First-principles data

Compound  Method  Nearest neighbours (Bi–Br) [Å]  Nearest neighbours (Cs–Br) [Å]
Bi₂Br₉Cs₃ perovskite  r2SCAN+rVV10  2.73  3.93